Calculated properties

transition-state theory on rev-vdW-DF2//r2SCAN+rVV10 (no better than guessing on published processes) run on clean W(110) vs. a-Si3N4 bearing 4.3 NH2/nm² and 4.3 NH/nm², initial uptake of tetraisopropoxohafnium after the inhibitor bis(dimethylamino)dimethylsilane (100 Pa; a layer with a one-molecule gap in each cell wherever it stays), 10 Pa precursor partial pressure (remark: this method missed its lab check on sticking probabilities; first steps on ideal surfaces, not a film's selectivity; one patch of a glass that a learned potential made; the slab has a lower form; this approach missed its lab check on selectivity; uptake on W(110) may be too high) finished: log10 of the uptake rate ratio of W(110) to Si3N4 at 150 °C = 0.1, log10 of the uptake rate ratio of W(110) to Si3N4 at 250 °C = 1.6